Calculated properties

Q: What does harmonic transition-state theory on RPBE//rev-vdW-DF2 give for the elementary step CCHCHCCHC* + * → CCHCHC* + CHC* on Ru(0001)?
A: The log10(k_f/s⁻¹) at 200 °C is 2.1, the log10(k_f/s⁻¹) at 300 °C is 4.1, the log10(k_f/s⁻¹) at 400 °C is 5.6 and the log10 of the site-normalized backward rate constant in s⁻¹ at unit coverages, 300 °C is 2.6.

Task: estimate the harmonic transition-state theory on optB88-vdW//rev-vdW-DF2 result for Al–Cl scission in adsorbed Al(N(CH3)2)3Cl yielding surface-bound Al(N(CH3)2)3 and Cl fragments on Al/Co-terminated CoAl(110) (remark: the same calculation in rev-vdW-DF2 missed its lab check on barriers).
Answer: log10(k_f/s⁻¹) at 200 °C 8.0, log10(k_f/s⁻¹) at 300 °C 8.9, log10(k_f/s⁻¹) at 400 °C 9.6 and log10 of the site-normalized backward rate constant in s⁻¹ at unit coverages, 300 °C 1.9

Task: estimate the harmonic transition-state theory on optB88-vdW//rev-vdW-DF2 result for CH2* + CH* formation from CH2CH* on the (210) plane of TiSi with a terminating Si layer (unit cell edges b < c < a) (remark: the same calculation in rev-vdW-DF2 missed its lab check on barriers).
Answer: log10(k_f/s⁻¹) at 200 °C -2.3, log10(k_f/s⁻¹) at 300 °C 0.4, log10(k_f/s⁻¹) at 400 °C 2.3 and log10 of the site-normalized backward rate constant in s⁻¹ at unit coverages, 300 °C 0.8

Task: estimate the harmonic transition-state theory on RPBE//rev-vdW-DF2 result for the surface reaction CH3Cl_ads → CH3_ads + Cl_ads on single-crystal W(110) (remark: a structure isn't fully relaxed).
Answer: log10(k_f/s⁻¹) at 200 °C 9.1, log10(k_f/s⁻¹) at 300 °C 9.9, log10(k_f/s⁻¹) at 400 °C 10.4, log10 of the site-normalized backward rate constant in s⁻¹ at unit coverages, 300 °C -7.5 and log10 of the reactive uptake coefficient per gas-surface collision at T = 300 °C -5.0

Q: What does harmonic transition-state theory on rev-vdW-DF2 give for the reaction Ni(Cp)* → Ni(cyclo[CCHCHCHCH])* + H* on Al/Ni-terminated NiAl(110) precovered with 3.2 I per nm² (lateral cell area: 0.94 nm²) (remark: this method missed its lab check on clean surfaces' barriers; the barrier may be too high, as the path starts above the reactants' lowest state)?
A: The log10(k_f/s⁻¹) at 200 °C is -6.9, the log10(k_f/s⁻¹) at 300 °C is -3.5, the log10(k_f/s⁻¹) at 400 °C is -1.1 and the log10 of the site-normalized backward rate constant in s⁻¹ at unit coverages, 300 °C is 4.3.

Task: estimate the harmonic transition-state theory on RPBE//rev-vdW-DF2 result for the reaction EtCpH* → (EtCp)* + H* on Ni(111) (EtCpH: 1-ethylcyclopentadiene).
Answer: log10(k_f/s⁻¹) at 200 °C 10.4, log10(k_f/s⁻¹) at 300 °C 10.9, log10(k_f/s⁻¹) at 400 °C 11.3, log10 of the site-normalized backward rate constant in s⁻¹ at unit coverages, 300 °C 4.4 and log10 of the reactive uptake coefficient per gas-surface collision at T = 300 °C -8.0

Task: estimate the harmonic transition-state theory on optB88-vdW//rev-vdW-DF2 result for NH* + * → H* + N* on Co(0001), with * a surface site (remark: the same calculation in rev-vdW-DF2 missed its lab check on barriers).
Answer: log10(k_f/s⁻¹) at 200 °C 1.6, log10(k_f/s⁻¹) at 300 °C 3.6, log10(k_f/s⁻¹) at 400 °C 5.1 and log10 of the site-normalized backward rate constant in s⁻¹ at unit coverages, 300 °C 3.8

Task: estimate the harmonic transition-state theory on rev-vdW-DF2 result for the surface reaction MoO2I2(ads) + Si(CH3)3(ads) → MoO2I(ads) + SiI(CH3)3(ads) on Mo(110) (remark: this method missed its lab check on barriers).
Answer: log10 of the forward rate constant in s⁻¹ at 200 °C, per site at unit coverages -10.6, log10 of the forward rate constant in s⁻¹ at 300 °C, per site at unit coverages -6.3 and log10 of the forward rate constant in s⁻¹ at 400 °C, per site at unit coverages -3.2

Q: What does harmonic transition-state theory on RPBE//rev-vdW-DF2 give for the reaction Nb(N(CH3)2)5* + H* → Nb(N(CH3)2)4* + HN(CH3)2* on Si-terminated NbSi2(10-12) (remark: the saddle is only one stage's, and another may be higher; DFT didn't follow the whole path)?
A: The log10 of the forward rate constant in s⁻¹ at 200 °C, per site at unit coverages is 7.0, the log10 of the forward rate constant in s⁻¹ at 300 °C, per site at unit coverages is 7.9, the log10 of the forward rate constant in s⁻¹ at 400 °C, per site at unit coverages is 8.6 and the log10 of the site-normalized backward rate constant in s⁻¹ at unit coverages, 300 °C is 2.9.

Task: estimate the harmonic transition-state theory on r²SCAN+rVV10//rev-vdW-DF2 result for the reaction (MeCp)* → cyclo[C(CH2)CHCHCHCH]* + H* on Ir(211) (remark: the same calculation in rev-vdW-DF2 missed its lab check on barriers).
Answer: log10(k_f/s⁻¹) at 200 °C 7.7, log10(k_f/s⁻¹) at 300 °C 8.7, log10(k_f/s⁻¹) at 400 °C 9.5 and log10 of the site-normalized backward rate constant in s⁻¹ at unit coverages, 300 °C 2.3

Q: What does harmonic transition-state theory on optB88-vdW//rev-vdW-DF2 give for the elementary step CH3NH2* + * → CH3NH* + H* on NiSi2(111) with Si termination (remark: the same calculation in rev-vdW-DF2 missed its lab check on barriers)?
A: The log10(k_f/s⁻¹) at 200 °C is 4.6, the log10(k_f/s⁻¹) at 300 °C is 6.0, the log10(k_f/s⁻¹) at 400 °C is 7.0, the log10 of the site-normalized backward rate constant in s⁻¹ at unit coverages, 300 °C is 2.0 and the log10 of the reactive uptake coefficient per gas-surface collision at T = 300 °C is -1.8.

Q: What does harmonic transition-state theory on RPBE//rev-vdW-DF2 give for the reaction CH3C(O)CHCCH2* → CH3CO* + CH2CCH* on Si-terminated IrSi(011) (axes b < a < c)?
A: The log10(k_f/s⁻¹) at 200 °C is 1.3, the log10(k_f/s⁻¹) at 300 °C is 3.2, the log10(k_f/s⁻¹) at 400 °C is 4.5, the log10 of the site-normalized backward rate constant in s⁻¹ at unit coverages, 300 °C is 6.8 and the log10 of the reactive uptake coefficient per gas-surface collision at T = 300 °C is -4.0.

Task: estimate the harmonic transition-state theory on r²SCAN+rVV10//rev-vdW-DF2 result for the reaction Hf(N(CH3)2)2(NH2)* → Hf(HN(CH3)2)(N(CH3)2)(NH)* on Hf/N-terminated HfN(100) (remark: the same calculation in rev-vdW-DF2 missed its lab check on barriers; the program warned about an electronic state).
Answer: log10(k_f/s⁻¹) at 200 °C 2.4, log10(k_f/s⁻¹) at 300 °C 4.6, log10(k_f/s⁻¹) at 400 °C 6.1 and decadic logarithm of the backward rate coefficient in s⁻¹ at 300 °C 8.0

Q: What does harmonic transition-state theory on rev-vdW-DF2 give for the reaction Al(N(CH3)2)(EtCp)* → Al(N(CH3)2)* + (EtCp)* on Al-terminated RuAl(100) (remark: this method missed its lab check on barriers)?
A: The log10(k_f/s⁻¹) at 200 °C is 6.9, the log10(k_f/s⁻¹) at 300 °C is 7.9, the log10(k_f/s⁻¹) at 400 °C is 8.6 and the log10 of the site-normalized backward rate constant in s⁻¹ at unit coverages, 300 °C is 8.1.

Q: What does harmonic transition-state theory on rev-vdW-DF2 give for HCHO* dissociation to HCO* and H* on Mo/Si-terminated t-MoSi2(110) (remark: this method missed its lab check on barriers)?
A: The log10(k_f/s⁻¹) at 200 °C is 8.5, the log10(k_f/s⁻¹) at 300 °C is 9.4, the log10(k_f/s⁻¹) at 400 °C is 10.0, the log10 of the site-normalized backward rate constant in s⁻¹ at unit coverages, 300 °C is 8.1 and the log10 of the reactive uptake coefficient per gas-surface collision at T = 300 °C is 0.0.

Q: What does harmonic transition-state theory on optB88-vdW//rev-vdW-DF2 give for the elementary step *Al(CH3CH(CH2)CH3)2F → *Al(CH3CH(CH2)CH3)F + *CH3CH(CH2)CH3 over the Al-terminated Al3Ti (110) facet (remark: the same calculation in rev-vdW-DF2 missed its lab check on barriers)?
A: The log10(k_f/s⁻¹) at 200 °C is 9.5, the log10(k_f/s⁻¹) at 300 °C is 9.9, the log10(k_f/s⁻¹) at 400 °C is 10.2, the log10 of the site-normalized backward rate constant in s⁻¹ at unit coverages, 300 °C is 8.5 and the log10 of the reactive uptake coefficient per gas-surface collision at T = 300 °C is 0.0.

Task: estimate the harmonic transition-state theory on rev-vdW-DF2 result for CH2CH* dissociation to CH2* + CH* on Al3Ta(110)-Al (remark: this method missed its lab check on barriers).
Answer: log10(k_f/s⁻¹) at 200 °C 0.7, log10(k_f/s⁻¹) at 300 °C 2.8, log10(k_f/s⁻¹) at 400 °C 4.3 and log10 of the site-normalized backward rate constant in s⁻¹ at unit coverages, 300 °C 3.1

Q: What does harmonic transition-state theory on rev-vdW-DF2 give for the reaction RhF3* → RhF2* + F* on Rh(111) (remark: this method missed its lab check on barriers; the saddle is mainly another motion than the bond's breaking)?
A: The log10(k_f/s⁻¹) at 200 °C is 7.3, the log10(k_f/s⁻¹) at 300 °C is 8.3, the log10(k_f/s⁻¹) at 400 °C is 8.9 and the log10 of the site-normalized backward rate constant in s⁻¹ at unit coverages, 300 °C is 7.6.

Task: estimate the harmonic transition-state theory on rev-vdW-DF2 result for scission of AlBrCl2* into AlCl2* and Br* on γ-TiAl(110) terminated by Al (remark: this method missed its lab check on barriers).
Answer: log10(k_f/s⁻¹) at 200 °C 11.3, log10(k_f/s⁻¹) at 300 °C 11.5, log10(k_f/s⁻¹) at 400 °C 11.7, log10 of the site-normalized backward rate constant in s⁻¹ at unit coverages, 300 °C 11.6 and log10 of the reactive uptake coefficient per gas-surface collision at T = 300 °C 0.0

Q: What does harmonic transition-state theory on optB88-vdW//rev-vdW-DF2 give for the reaction cyclo[C(CH2CH3)CH2CH2CHCH]* → EtCpH* + H* on Co/Si-terminated CoSi2(110) (EtCpH: 1-ethylcyclopentadiene) (remark: the same calculation in rev-vdW-DF2 missed its lab check on barriers)?
A: The log10(k_f/s⁻¹) at 200 °C is 5.1, the log10(k_f/s⁻¹) at 300 °C is 6.4, the log10(k_f/s⁻¹) at 400 °C is 7.3 and the log10 of the site-normalized backward rate constant in s⁻¹ at unit coverages, 300 °C is 6.3.

Q: What does harmonic transition-state theory on optB88-vdW//rev-vdW-DF2 give for the reaction CH2C(CH2)C(CH)CH* → CH2C(CH2)CCH* + CH* on Ru/Si-terminated CsCl-type RuSi(110) (remark: the same calculation in rev-vdW-DF2 missed its lab check on barriers; the surface itself rearranges)?
A: The log10(k_f/s⁻¹) at 200 °C is 1.8, the log10(k_f/s⁻¹) at 300 °C is 3.9, the log10(k_f/s⁻¹) at 400 °C is 5.3 and the log10 of the site-normalized backward rate constant in s⁻¹ at unit coverages, 300 °C is 8.1.

Q: What does harmonic transition-state theory on rev-vdW-DF2 give for the reaction Ni(tmeda)Cl* → Ni(tmeda)* + Cl* on Ni/Si-terminated NiSi(111) (tmeda: tetramethylethylenediamine) (remark: this method missed its lab check on barriers; no saddle, as the path falls straight to the products)?
A: The log10(k_f/s⁻¹) at 200 °C is 12.7, the log10(k_f/s⁻¹) at 300 °C is 12.7, the log10(k_f/s⁻¹) at 400 °C is 12.7 and the log10 of the site-normalized backward rate constant in s⁻¹ at unit coverages, 300 °C is 5.3.

Q: What does harmonic transition-state theory on r²SCAN+rVV10//rev-vdW-DF2 give for the reaction CH2CHCH* → CHCHCH* + H* on Si-terminated tetragonal WSi2(112) (remark: the same calculation in rev-vdW-DF2 missed its lab check on barriers)?
A: The log10(k_f/s⁻¹) at 200 °C is -2.7, the log10(k_f/s⁻¹) at 300 °C is 0.1, the log10(k_f/s⁻¹) at 400 °C is 2.1 and the log10 of the site-normalized backward rate constant in s⁻¹ at unit coverages, 300 °C is 0.3.

Task: estimate the harmonic transition-state theory on optB88-vdW//rev-vdW-DF2 result for the CH3CH2CH2C(a) → CH3CH2CHC(a) + H(a) step on the C49-TiSi2(021) slab terminated by Si (bulk cell with a < c < b) (remark: the same calculation in rev-vdW-DF2 missed its lab check on barriers).
Answer: log10(k_f/s⁻¹) at 200 °C 2.8, log10(k_f/s⁻¹) at 300 °C 4.5, log10(k_f/s⁻¹) at 400 °C 5.7 and log10 of the site-normalized backward rate constant in s⁻¹ at unit coverages, 300 °C 6.3